tetragonal NaCuC2 [P4/mmm] (-1% [100] uniaxial strain) was studied in PBEsol, where its theoretical band-gap energy equals 0.86 eV.
Within LDA, tetragonal GaAl2P2Sb [I-4m2] is found to have an electron effective mass of 0.34 m0.
cubic Cu3PSe4 [P-43m] ((001) in-plane biaxial strain of -1%) was studied in PBEsol, where its wavenumber of the lowest-lying optical phonon at the Brillouin zone centre (negative if imaginary) equals 56.16 cm^-1.
Within HSE06, trigonal PbH2CdO2Cl2 [P3m1] (remark: without LO-TO splitting) is found to have a highest Γ-point phonon frequency of 3787 cm^-1.